Computed values

AlBN2 (#156), -3.6% biaxial strain in the (0001) plane
functional: PW91
calculated minimum vertical band gap: 4.946 eV